Simulation summary

formula & method & remark & result \\
\hline
single Co adatom on one layer of pseudomorphic Zn on Cu(111) & r2SCAN+rVV10 & not checked against measurements; the added element's arrangement is assumed & hopping diffusion barrier in the easiest direction 0.045 eV \\
a single Cu adatom on Mo(110) with Pd in a quarter of its top layer & DFT (PBEsol) & not checked against measurements; the added element's arrangement is assumed & hopping diffusion barrier in the easiest direction 0.444 eV; barrier for exchange with a surface atom 0.755 eV \\
lone Mo adatom on the bare (001) facet of tetragonal W$_{2}$N (isotypic with β-Mo$_{2}$N) & RPBE & the same calculation in r2SCAN+rVV10 missed its lab check on barriers; the adatom is metastable, as it's lower once it enters or rearranges the surface; the surface is metastable, as it has a lower form & hopping diffusion barrier in the easiest direction 0.953 eV \\
molybdenum adatom on rhodium (110) & DFT (PBEsol) & the same calculation in r2SCAN+rVV10 missed its lab check on barriers; the adatom is metastable, as it's lower once it enters or rearranges the surface & hopping diffusion barrier in the easiest direction 0.403 eV; hopping diffusion barrier in the second easiest direction 2.000 eV; barrier for exchange with a surface atom 0.446 eV \\